First-principles data

r2SCAN+rVV10 predicts that monoclinic La6GeAs3S2 (C2/m, #12) has an ε′(633 nm) of 6.7 and an imaginary permittivity ε″ at 633 nm of 5.7.
r²SCAN predicts that tetragonal Ni2RuRh5 (I4/mmm, #139) has an ε′(633 nm) of -28 and an imaginary permittivity ε″ at 633 nm of 34.
r²SCAN predicts that VFeRuAl (F-43m) has an ε′(633 nm) of 49 and an imaginary permittivity ε″ at 633 nm of 53.
r²SCAN predicts that Mg3Ag3Ga8 (Immm) has an ε′(633 nm) of -13 and an imaginary permittivity ε″ at 633 nm of 43.
r²SCAN gives orthorhombic CaAgIn (Pnma, #62) an ε′(633 nm) of -7.9 and an imaginary permittivity ε″ at 633 nm of 22.
r2SCAN+rVV10 predicts that orthorhombic YAlC (Cmcm, #63) has an ε′(633 nm) of 7.3 and an imaginary permittivity ε″ at 633 nm of 13.
r2SCAN+rVV10 gives monoclinic BiTi2Se6 (C2/m, #12) an ε′(633 nm) of 4.6 and an imaginary permittivity ε″ at 633 nm of 10.
r²SCAN gives cubic PtInSb (F-43m, #216) an ε′(633 nm) of 7.9 and an imaginary permittivity ε″ at 633 nm of 15.
r²SCAN predicts that triclinic ZnInSn (P-1, #2) has an ε′(633 nm) of -39 and an imaginary permittivity ε″ at 633 nm of 25.
r²SCAN predicts that cubic elemental rhodium (Fm-3m, #225) has an ε′(633 nm) of -42 and an imaginary permittivity ε″ at 633 nm of 33.
r²SCAN gives tetragonal CaYAgZn (P4mm, #99) an ε′(633 nm) of -4.7 and an imaginary permittivity ε″ at 633 nm of 6.9.
r²SCAN gives Ca2Rh12Si7 (P-3) an ε′(633 nm) of -3.2 and an imaginary permittivity ε″ at 633 nm of 20.